CdGaNO (space group Pca21), Pb substituting for Ga, 1 in 8 / DFT (r2SCAN) / unit-cell parameter a 5.877 Å / b 6.973 Å / unit-cell parameter c 5.433 Å / average distance from the dopant site to its 4 nearest neighbors 2.168 Å / atomic volume change ΔΩ/Ω0 3.700 %
RhPt3 (space group R-3m), (10-10) surface, 7.9 Å film / DFT (PBEsol) / calculated energy band gap 0.00 eV
ScPd4Au5 (space group P-1, no. 2) / DFT (r2SCAN) / E_form -0.42 eV atom⁻¹
GeSi12C3 (space group P1, no. 1), neutral Si vacancy defect (site 9 of 12), 32-atom cell, chemical potentials of the pure elements / BEEF-vdW (remark: doubtful: it includes the strain energy of another functional's geometry) / formation energy 0.61 eV
Zn7Ga3 (space group P-1, no. 2) / hybrid DFT (HSE06) / near-Fermi-level density of states (DOS, window half-width ≈ 0.4 eV) 0.215 states/eV per atom
ScCuHfS4 (space group Imma, no. 74), Cl at the S position (next to 1 Cu, 1 Hf and 2 Sc), 1 in every 16 substituted / DFT (r2SCAN) / unit-cell parameter a 7.374 Å / b 7.311 Å / unit-cell parameter c 10.42 Å / average distance from the dopant site to its 4 nearest neighbors 2.687 Å / atomic volume change ΔΩ/Ω0 0.121 %
CuC4N2H4Cl2 (space group C2/m), sheet, 1 layer / BEEF-vdW / ionisation energy 5.86 eV
CaCo4Sn6, (001) film, about 9 Å thick (on the ordered crystal's own axes) / hybrid DFT (HSE06) (remark: doubtful: this k-mesh is coarse for a metal) / electron work function 4.53 eV
Nb4AlC3 MAX phase / DFT (PBEsol) / near-Fermi-level density of states (DOS, window half-width ≈ 0.4 eV) 0.308 states/eV per atom
Y2Ir3Ga (space group P63/mmc) / OFR2 / near-Fermi-level density of states (DOS, window half-width ≈ 0.4 eV) 0.617 states/eV per atom
ZrAg2In (space group P4mm, no. 99) / DFT (PBEsol) (remark: without LO-TO splitting) / highest phonon wavenumber at q = 0 (without LO–TO splitting) 181 cm⁻¹
SrMg5In2 (space group Immm), neutral In-on-Mg antisite (9-fold site), 24-atom cell, from the pure elements / DFT (r2SCAN) / formation energy -0.27 eV
Ga2B5N6As (space group Cm, no. 8) / hybrid DFT (HSE06) / calculated largest energy gap near the Fermi level 1.227 eV / calculated highest occupied to lowest unoccupied eigenvalue gap 1.227 eV
Cd2OS (space group I-42d, no. 122) / DFT (r2SCAN) / unit-cell parameter a 5.493 Å / unit-cell parameter c 10.85 Å / D_calc 5.539 g/cm³ / nearest-neighbor distance averaged over all atoms 2.298 Å / average nearest-neighbor distance around S (CN = 4) 2.543 Å
PdIn (space group Pm-3m, no. 221), Ta at the In position, 1 in every 16 substituted / PBEsol+DMFT / largest paramagnetic-state d-shell local moment at long times 0.014 μB / maximum equal-time d-shell moment 0.697 μB
SrMnCr2O8 (space group P-3), Mo substituting for Cr, 1 in 6 / rVV10+U (remark: not the ground state) / net spin magnetization integrated over the cell 15 μB / maximum site-projected spin moment 4.471 μB
MgHf2Ir3 (space group P4/mmm, no. 123), (101) facet, t_film = 9.0 Å / DFT (PBEsol) / electron work function 3.83 eV
PtPbAsO6 (space group P312), neutral Pt interstitial, 27-atom cell, from the pure elements / DFT (PBEsol) / formation energy 2.40 eV
TcPtO4 (space group P21/c) / SevenNet-0 (machine-learned potential) / ΘD (elastic) 362.4 K
Fe4CoNi3 (space group I4/mmm), Ag substituting for Ni (next to 2 Co, 8 Fe and 2 Ni), 1 in 12 / DFT (PBEsol) / near-Fermi-level density of states (DOS, window half-width ≈ 0.4 eV) 0.996 states/eV per atom / DOS spin polarization near EF -23.93 % / net spin magnetization integrated over the cell 53.33 μB / maximum site-projected spin moment 2.606 μB
InSb, Sr at the In position, 1 in every 16 substituted / vdW-DF (remark: doubtful) / net spin magnetization integrated over the cell 0.000 μB / maximum site-projected spin moment 0.000 μB
BaIrAs2 (space group Cmcm), (001) surface, 6.8 Å film / SOGGA / near-Fermi-level density of states (DOS, window half-width ≈ 0.2 eV) 0.820 states/eV per atom
Pb5S3Se2 (space group I4/mmm), (110) surface, 12.0 Å film / hybrid DFT (HSE06) / ionisation energy 4.72 eV
RhCu7 (space group Fm-3m), neutral N interstitial, 32-atom cell, Rh-rich / vdW-DF-cx (remark: doubtful: it includes the strain energy of another functional's geometry) / formation energy 1.37 eV
ordered In0.25Ga0.25Al0.5N (space group Amm2, no. 38), O at the N position (next to 2 Al and 2 Ga), 1 in every 32 substituted / hybrid DFT (HSE06) / calculated largest energy gap near the Fermi level 2.627 eV / calculated highest occupied to lowest unoccupied eigenvalue gap 0.000 eV
ordered AgAl0.75In0.25Se2 (space group C2, no. 5) / PET-OMat-S (machine-learned potential) / transverse wave speed cT in a polycrystalline solid 1.771 km/s / ΘD (elastic) 199.8 K
PtNi4Cu4 (space group I4/mmm, no. 139), (100) facet, t_film = 7.6 Å / DFT (r2SCAN) (remark: doubtful: the reference from which the result counts may be unsound) / E_surf 2.09 J/m²
LiZrPdIn (space group F-43m), Cd substituting for In, 1 in 8 / DFT (r2SCAN) / substitution energy E_sub 1.17 eV
Ti6Bi2P (space group P-62m), (10-10) surface, 18.8 Å film / r²SCAN+D3(BJ) / electron work function 3.96 eV
Pd5Al6 (space group C2/m, no. 12), (110) facet, t_film = 11.0 Å / DFT (PBEsol) / electron work function 4.36 eV
VGa3 (space group I4/mmm, no. 139), (100) facet, t_film = 7.4 Å / DFT (r2SCAN) / electron work function 4.58 eV
CoSn2 (space group I4/mcm), (101) surface, 10.2 Å film / MACE-MPA-0 (machine-learned potential) / E_surf 0.78 J/m²